VF4, Sb substituting for V in a sheet, 1 in 4 | r²SCAN | electron affinity: 6.66 eV
ScGeSbTe4 (space group R3m), 2D slab, 1 layer | r2SCAN+rVV10 (remark: doubtful) | electron affinity: 4.55 eV
(10-10) wurtzite gallium antimonide surface, 7.5 Å film | HSE | electron affinity: 3.78 eV [measured: GaSb (zinc blende, F-43m): electron affinity 4.06 eV]
(001) RbBSe3 surface (space group P21/c), 5.9 Å film | GGA-PBEsol | electron affinity: 3.10 eV
Sn2S3Se (space group Cm), sheet, 1 layer | DFT-LDA (remark: doubtful) | electron affinity: 5.64 eV
GaAl4As5 (space group Cm), (010) surface, 4.0 Å film | r²SCAN | electron affinity: 3.61 eV
wurtzite InP (space group P63mc), (10-10) surface, 7.1 Å film | RPBE+D3 | electron affinity: 3.70 eV [measured: InP (F-43m): electron affinity 4.38 eV (p-type)]
(11-20) GaAlAsSb surface (space group R3m), 12.6 Å film | GGA-PBEsol | electron affinity: 4.21 eV
GeSi7 (space group Cmm2), (010) surface, 9.5 Å film, hydrogen-capped | HSE06@PBE | electron affinity: 3.58 eV
VMo2ReS8, 2D slab | r²SCAN | electron affinity: 4.53 eV
In3GaSe4 (space group P21/m), 2D slab, 2 layers | PBE+D3(BJ) | electron affinity: 4.49 eV
(010) CuGaSSe surface (space group Cc), 15.4 Å film | GGA-PBEsol | electron affinity: 4.27 eV
(11-20) Li4AgCuSb2 surface (space group R3m), 11.5 Å film | vdW-DF-C09 | electron affinity: 3.34 eV
potassium phosphide (K3P) (space group P63/mmc), (0001) surface plane, 4.9 Å film | GGA-PBEsol | electron affinity: 1.66 eV
(100) GeSc2Te4 surface (space group I-4m2), 8.9 Å film | SCAN | electron affinity: 4.20 eV
titania (TiO2) (space group Pnma), (001) surface plane, 4.5 Å film | PBEsol+U | electron affinity: 3.38 eV [measured: TiO2 (phase not stated): electron affinity 4 eV]